DFT results

HSE06 + spin-orbit coupling run on CuIn3P2Te2 (P-4m2), n-type carriers finished: S at carrier concentration 1e+18 cm⁻³ and T = 900 K = -332 μV K⁻¹, S at carrier concentration 1e+19 cm⁻³ and T = 900 K = -177 μV K⁻¹, S at carrier concentration 1e+20 cm⁻³ and T = 900 K = -120 μV K⁻¹
r2SCAN + spin-orbit coupling run on Sr2Sb2O2Se3 (C2/m), p-type conduction (remark: The undoped crystal's own electrons and holes change the coefficient by 10 μV/K or more up to 10¹⁸ per cm³ at 900 K, and the second set's often at heavier doping and lower temperature too. Those values hang on the gap, and on giving electrons and holes the same relaxation time. r2SCAN usually makes a gap too narrow. HSE06 gives these bands a gap of 1.12 eV) finished: S at carrier concentration 1e+18 cm⁻³ and T = 900 K = 484 μV K⁻¹, S at carrier concentration 1e+19 cm⁻³ and T = 900 K = 396 μV K⁻¹, S at carrier concentration 1e+20 cm⁻³ and T = 900 K = 218 μV K⁻¹, S at carrier concentration 1e+21 cm⁻³ and T = 900 K = 84 μV K⁻¹
r2SCAN + spin-orbit coupling run on KV3O8 (P21/m), holes (remark: The holes are so heavy that they may hop rather than move in bands, which the calculation assumes) finished: S at carrier concentration 1e+18 cm⁻³ and T = 900 K = 839 μV K⁻¹, S at carrier concentration 1e+19 cm⁻³ and T = 900 K = 641 μV K⁻¹, S at carrier concentration 1e+20 cm⁻³ and T = 900 K = 443 μV K⁻¹, S at carrier concentration 1e+21 cm⁻³ and T = 900 K = 245 μV K⁻¹
r2SCAN + spin-orbit coupling run on MgPt3O6 (Cmmm), p-type conduction (remark: The undoped crystal's own electrons and holes change the coefficient by 10 μV/K or more up to 10¹⁹ per cm³ at 600 K and up to 10²⁰ at 900 K, and the second set's often at heavier doping and lower temperature too. Those values hang on the gap, and on giving electrons and holes the same relaxation time. r2SCAN usually makes a gap too narrow. HSE06 gives these bands a gap of 1.21 eV) finished: S at carrier concentration 1e+18 cm⁻³ and T = 900 K = 232 μV K⁻¹, S at carrier concentration 1e+19 cm⁻³ and T = 900 K = 248 μV K⁻¹, S at carrier concentration 1e+20 cm⁻³ and T = 900 K = 287 μV K⁻¹, S at carrier concentration 1e+21 cm⁻³ and T = 900 K = 124 μV K⁻¹